formula; case; theory; remark; optical permittivity along a; optical permittivity along b; optical permittivity along c
Mg-doped rock-salt BaO (2 Mg replacing Ba in 16 formula units); monoclinic Cm, one special quasirandom structure, stress-free, pseudocubic axes a ≤ b ≤ c; PBEsol on r2SCAN+rVV10 geometries; this method missed its lab check; 4.19; 4.19; 4.21
W-substituted TiO2 (rutile phase, 2 W replacing Ti, 1 Ti vacancy, 16 f.u. cell); lowest arrangement found, stress-free, space group Fmmm, the ideal rutile cell's axes a ≤ b; DFT-LDA; the same calculation in PBEsol on the r2SCAN+rVV10 structure missed its lab check; 7.19; 7.19; 8.01